Simulation summary

vdW-DF-cx run on Sc2GeTe (P63/mmc), +3.6% uniaxial strain along [11-20] finished: density of electronic states g(E) within roughly 0.2 eV on either side of the Fermi level = 0.214 states/eV per atom
TPSS run on CaYCuAg (#216) finished: density of electronic states g(E) within roughly 0.2 eV on either side of the Fermi level = 0.735 states/eV per atom, avg. Fermi velocity vF = 5.230 10⁵ m/s
DFT (LDA) run on dicobalt nitride (#58) finished: density of electronic states g(E) within roughly 0.2 eV on either side of the Fermi level = 0.863 states/eV per atom
r2SCAN+SOC run on Cu2HgSnSe2Te2 (#42), uniaxial strain ∥ [010]: -1% finished: density of electronic states g(E) within roughly 0.2 eV on either side of the Fermi level = 0.065 states/eV per atom
optB88-vdW run on In3NAs2 (#156), under biaxial strain of +1% in the (10-10) plane finished: density of electronic states g(E) within roughly 0.2 eV on either side of the Fermi level = 0.136 states/eV per atom
DFT (LDA) run on Hg2GeSnBi4 (#82) finished: density of electronic states g(E) within roughly 0.2 eV on either side of the Fermi level = 0.211 states/eV per atom
rSCAN run on Ga3B2P3Sb2 (R3m) finished: density of electronic states g(E) within roughly 0.2 eV on either side of the Fermi level = 0.105 states/eV per atom
DFT-HSE06 run on SrAlF6 (Fm-3m), on the lattice of CaAlF6 finished: density of electronic states g(E) within roughly 0.2 eV on either side of the Fermi level = 1.311 states/eV per atom
DFT-PBEsol run on BaSrZn2Sn2 (P-3m1) finished: density of electronic states g(E) within roughly 0.2 eV on either side of the Fermi level = 0.255 states/eV per atom, isotropic shear modulus μ (Hill approximation) = 28.76 GPa, Young's modulus (Voigt–Reuss–Hill average) = 69.86 GPa, stiffness matrix element C11 = 100.1 GPa, stiffness matrix element C12 = 22.42 GPa, stiffness matrix element C13 = 26.67 GPa
r2SCAN+rVV10 run on WCo3Al2 (P4/mmm), +0.75% biaxial strain in the (001) plane finished: density of electronic states g(E) within roughly 0.2 eV on either side of the Fermi level = 0.411 states/eV per atom, strain energy = 1.847 meV atom⁻¹, average in-plane stress (tensile positive) = 3.243 GPa
TM run on MoAl2 (Cmcm) finished: density of electronic states g(E) within roughly 0.2 eV on either side of the Fermi level = 0.292 states/eV per atom
r2SCAN+D3(BJ) run on In2Te (P-3m1) finished: density of electronic states g(E) within roughly 0.2 eV on either side of the Fermi level = 0.297 states/eV per atom
optPBE-vdW run on Zr2ZnGe (#123) finished: density of electronic states g(E) within roughly 0.2 eV on either side of the Fermi level = 0.869 states/eV per atom, avg. Fermi velocity vF = 3.546 10⁵ m/s
BEEF-vdW run on SrAu3 (#166) finished: density of electronic states g(E) within roughly 0.2 eV on either side of the Fermi level = 0.294 states/eV per atom, avg. Fermi velocity vF = 7.860 10⁵ m/s
OFR2 run on HfV2N (#129) finished: density of electronic states g(E) within roughly 0.2 eV on either side of the Fermi level = 0.832 states/eV per atom
LAK run on SrAg2Al3 (#191), constrained to the SrPd2Al3 lattice finished: density of electronic states g(E) within roughly 0.2 eV on either side of the Fermi level = 0.267 states/eV per atom